Calculated properties

[PBE0-D3(BJ)] gaseous Fe(triaz)2, triaz: 1,3-diisopropyltriazenido: relative energy of the triplet spin state with respect to the quintet = 36.8 kJ mol⁻¹